Calculations on a K-on-B substitution in Al₇BN₈ in No. 8 (alloy with ordered site occupancies) with hybrid DFT (HSE06) yield a minimum K–N interatomic distance in charge state +4 of 2.42 Å, a magnitude of the K displacement from its lattice site for defect charge +4 of 1.06 Å, a minimum K–N interatomic distance in charge state +3 of 2.53 Å, a magnitude of the K displacement from its lattice site for defect charge +3 of 0.95 Å, a minimum K–N interatomic distance in charge state +1 of 2.38 Å and a magnitude of the K displacement from its lattice site for defect charge +1 of 0.08 Å. With r2SCAN + T-matrix and Boltzmann transport, we obtain for a Pd-on-Si substitution in 4H-SiC (4H structure, h site of the Si sublattice, defect charge +2, scattering by free carriers omitted, mean over directions) (remark: this method missed its lab check on dopants that give free carriers; the defect's scattering is probably a little low; rough, as it's largely extrapolated to long waves) a κph (T = 300 K, n_def = 1 × 10²¹ cm⁻³) of 55.9 W m⁻¹ K⁻¹. Calculations on an O monovacancy adjacent to a Ba-on-Hf substitution in monoclinic HfO₂ (charge -1, spin 1/2, on the O site with 3 Hf at a mean 2.08 Å, about C1 symmetry, nucleus: Ba with 8 O at 2.38 to 3.37 Å, part of the defect, 3.54 Å from the atom with the most spin) with DD-PBE0 on HSE06 geometries (remark: the isotropic part lacks core polarization) yield an isotropic ¹³⁷Ba hyperfine coupling a of 453 MHz and an anisotropic ¹³⁷Ba hyperfine parameter b (A∥ = a + 2b) of 46.8 MHz. With r2SCAN ΔSCF on r2SCAN+rVV10 geometries, we obtain for a B atom (in BF2; bonded to 2 F, and to N of the surface) of reacted BF3 (split into BF2 (on Al and N) and F (on Al)) on bare AlN (10-10) substrate (surface coverage 1.08 nm⁻²) (remark: not checked against measurements; other products may be lower; less sure, as electrons probably drifted into a level that the hole pulls down) a XPS chemical shift of B 1s vs. B bonded to 3 F in BF₃(g) of -3.75 eV and a screening contribution to the B 1s binding energy shift with respect to B bound to 3 F atoms in gaseous BF₃ of -2.94 eV. Calculations on the removal of one surface atom as SiCl4(g) on α-quartz SiO2(10-10) with 7.6 vicinal silanols per nm², after replacing 5.3 OH per nm² by Cl (1.31 nm² slab cell) with rev-vdW-DF2//r2SCAN+rVV10 (remark: not checked against measurements; an upper bound) yield a removal energy at the easiest site found, with any ligands taken from the surface of 6.68 eV. With HISS, we obtain for a Ti monovacancy in anatase (TiO₂) (total magnetic moment 2 μB for q = 0 and 1 μB for q = -1, metastable configuration at q = 0) (remark: one charge is never the lowest (negative U); one vibration describes it poorly; such values missed their lab check) a Huang–Rhys factor for lattice relaxation after the charge-state change -1 → 0, evaluated in charge state 0 of 85, an accepting-mode phonon energy ħΩ for charge state 0, along the 0/-1 configuration coordinate of 18 meV, a Huang–Rhys factor for lattice relaxation after the charge-state change 0 → -1, evaluated in charge state -1 of 80 and an accepting-mode phonon energy ħΩ for charge state -1, along the 0/-1 configuration coordinate of 26 meV. Calculations on (111) cleavage through a layer of interstitial H in Ir in No. 225 (15.63 H atoms/nm² (1 per primitive in-plane cell), charge-neutral supercell, cleaved between atomic layers 2.22 Å apart) with r2SCAN+rVV10 on r2SCAN geometries (remark: not checked against measurements) yield a change in rigid work of separation per H atom relative to the pure crystal of -1.33 eV, a rigid-block cohesive strength estimated at the separation of maximum traction in r2SCAN of 20.9 GPa and a peak traction change Δσ_max/σ_max,0 relative to the pure crystal (estimated at the r²SCAN peak opening) of -54.0 %. With hybrid DFT (HSE06), we obtain for O vacancy with added N near the amorphous HfO₂/amorphous SiO₂ interface (at a depth of 2.7 Å in amorphous HfO₂ from interface 1) (remark: one site in one model; includes a wider rearrangement of the stack; a lower structure may be missing; the passivant doesn't stay bonded at the defect; not checked against measurements) an E_bind of N (isolated-atom reference, positive = stable against loss of the atom), EF at the amorphous HfO₂ VBM of 5.54 eV.